DFT results

We ran ωB97M-V//ωB97X-D3(BJ) on gas-phase Hf(SH)⁺ production via e⁻ + Hf(SH)2 → Hf(SH)⁺ + SH + 2e⁻ (remark: not checked against measurements; spin-contaminated) and found that its reaction threshold energy from thermochemistry at 0 K is 10.76 eV. We ran LAK on r2SCAN geometries on an O atom (neighbours Ga at 1.85 Å (which has 5 O), Ga at 1.90 Å (4 O), Ga at 1.93 Å (3 O); 3.27 Å from the defect) at an O vacancy (charge +1; the missing O was bonded to 3 Ga; nearest metals Ga at 1.7 Å, Ga at 2.4 Å, Zn at 3.3 Å, Zn at 3.4 Å and Ga at 3.5 Å) in amorphous ternary oxide containing gallium and zinc in a mole ratio of 2 to 1 (remark: a learned potential made the glass; this form is never the stable one in HSE06) and found that its spin-up minus spin-down s-electron count in the atomic PAW sphere is 0.007 electrons and its atomic p spin population (PAW sphere) is 0.053 electrons. When CF2 on C(100)-(2×1):H with one H per dimer carbon (coverage 0.99 per nm², intact) is calculated with RPBE-D3//r2SCAN+rVV10 (remark: not checked against measurements), the energy of adsorption, negative when adsorption is favorable is -0.12 eV. When the reaction Al* + F* + H2(g) → AlH* + HF(g) at a top Al atom (originally bonded to 5 F) on surface site with coordination number 5 on α-AlF3(01-12) (1.92 nm² cell) is calculated with HSE06-D3(BJ)//r2SCAN+rVV10 (remark: not checked against measurements; a state may be metastable), the ligand uptake energy (negative = exothermic) is 2.10 eV. We ran PBEsol on HSE06 geometries on a Si dangling bond (backed by two C and one N) (charge +1; 0.9 Å into the 4H-SiC from the interface; nearest its centre are Si at 0.0 Å, N at 1.7 Å and C at 1.8 Å) in a stack of nitrided SiO2 on 4H-SiC(11-20) (remark: atoms' shifts narrowly missed their lab check; one small model of the interface) and found that its average initial-state Si 2p BE shift due to the defect for the 3 atoms in the lower-valued of 2 groups 3.2 Å from its center is 0.54 eV, its initial-state Si 2p BE shift due to the defect for the atom with the higher of 2 distinct values 3.2 Å from its center is 0.60 eV, its initial-state contribution to the defect-induced C 1s binding-energy shift ΔE_B, averaged over 3 atoms at a distance of 3.3 Å from the defect center is 0.57 eV, its defect-induced N 1s BE shift in the initial-state approximation (one atom, 3.4 Å from the defect center) is 0.48 eV and its defect-induced O 1s BE shift in the initial-state approximation (one atom, 3.5 Å from the defect center) is 0.54 eV. When an O atom (bonded to 2 In and 1 Ga; 1.73 Å from the defect) at interstitial H (charge +1; as a hydroxyl; nearest metals Ga at 2.3 Å, Ga at 2.4 Å, Ga at 2.5 Å, In at 3.1 Å and In at 3.2 Å) in amorphous ternary oxide containing indium and gallium in a mole ratio of 1 to 5 is calculated with LAK on r2SCAN geometries (remark: such values missed their lab check; a learned potential made the glass), the ¹⁷O quadrupole coupling constant (C_Q) is -4.18 MHz. When the gas-phase reaction CH3NHCH2CH2N(CH3)CH3 → CH3N(CH3)CHCH2 + CH3NH2 is calculated with PBE0-D3(BJ) (remark: not checked against measurements), the ΔH_rxn at 298 K is 45.9 kJ/mol and the entropy change on reaction at a temperature of 298 K and a pressure of 1 bar is 176 J/(mol K). We ran HSE06 ΔSCF on r2SCAN+rVV10 geometries on a C atom (in CH3; bonded to 3 H, and to Al of the surface) of reacted SiMe4 (split into C3H9Si (on Al and N) and CH3 (on Al)) on pristine AlN(10-10) (coverage 1.08 per nm²) (remark: its lab check passed, but had no case like this; other products may be lower) and found that its C 1s XPS peak position on a binding-energy scale zeroed at the adsorbate-free surface's vacuum level and calibrated with one measured line is 287.82 eV. We ran PBEsol on wurtzite-type GaN with calcium substituted on 4.17% and hafnium on 4.17% of the cation sites (stress-free, one quasi-random Ga44Ca2Hf2N48 cell) (remark: not checked against measurements) and found that its stiffened longitudinal acoustic velocity along c is 7.35 km s⁻¹. We ran harmonic transition-state theory on r2SCAN+rVV10//rev-vdW-DF2 on the reaction Al(CH3)ClI* → Al(CH3)Cl* + I* on Al-terminated θ-CuAl2(001) (remark: the same calculation in rev-vdW-DF2 missed its lab check on barriers) and found that its 200 °C forward rate constant, log10(k/s⁻¹) is 10.6, its 300 °C forward rate constant, log10(k/s⁻¹) is 11.0, its 400 °C forward rate constant, log10(k/s⁻¹) is 11.3, its lg(k_rev/s⁻¹) at 300 °C, site-normalised, unit coverages is 10.0 and its reactive sticking coefficient at 300 °C (log10) is 0.0. When an In atom (neighbours O at 2.08, 2.09, 2.11, 2.24 and 2.28 Å; nearest metal Zn at 3.07 Å; 4.08 Å from the defect) at interstitial H (charge 0; as H on metal; nearest metals Zn at 1.6 Å, Zn at 2.1 Å, Zn at 2.8 Å, Zn at 3.2 Å and In at 3.3 Å) in a-InGaZnO (In:Ga:Zn = 1:1:2) is calculated with LAK on r2SCAN geometries (remark: a learned potential made the glass; the structure isn't a minimum in HSE06; the isotropic part lacks core polarization; this form is never the stable one in HSE06), the ¹¹⁵In hyperfine tensor average (A_xx + A_yy + A_zz)/3 is -25.2 MHz, the principal hyperfine parameter A_ii of ¹¹⁵In (smallest in magnitude) is -23.2 MHz, the ¹¹⁵In hyperfine coupling tensor principal component (intermediate in magnitude) is -25.9 MHz and the ¹¹⁵In HFCC (largest-magnitude principal component) is -26.6 MHz. We ran LAK + Boltzmann transport with a constant mean free path on YPb3 (Pm-3m) (r2SCAN structure) (remark: not checked against measurements) and found that its transverse orbital magnetoresistance Δρ/ρ at Bλ = 100 T nm (averaged over three axes) is 2.9 %, its transverse orbital magnetoresistance Δρ/ρ at Bλ = 1000 T nm (averaged over three axes) is 52 %, its longitudinal orbital magnetoresistance Δρ/ρ at Bℓ = 100 T nm, averaged over three axes is 2.0 % and its longitudinal orbital magnetoresistance Δρ/ρ at Bℓ = 1000 T nm, averaged over three axes is 29 %.